r²SCAN+rVV10 run on film of cubic ScSb(100) on orthorhombic Zn₂SnO₄(010) [spinel (110)] finished: shortest interatomic distance across the interface = 1.90 angstrom, interface dipole potential = 0.0793 eV
r²SCAN+rVV10 run on film of cubic Pb(111) on orthorhombic AlGaN₂(010) [wurtzite (10-10)] finished: shortest interatomic distance across the interface = 2.46 angstrom, interface dipole potential = -0.792 eV